A surface O atom (bonded to Ti, and to Ti of the adsorbate; 0.1 Å below the adsorbate-free surface's top heavy atom; one of 2 alike) beside the adsorbed product of the step (O)2Ti(OiPr)2* + H2O → (O)2Ti(OH)(OiPr)* + iPrOH (earlier: Ti(OiPr)4 binds at O-H and loses OiPr as iPrOH, then the grafted group loses OiPr as iPrOH to another O-H) on OH-terminated anatase TiO₂(001) (4.7 terminal OH nm⁻²) (adsorbed at an areal density of 0.78/nm²) was studied in r2SCAN+rVV10 (remark: the real surface's full reconstruction is left out; the product may have lower forms), where its bond distance R(O–Ti) equals 1.78 Å and its O–Ti bond length to the adsorbate equals 1.80 Å.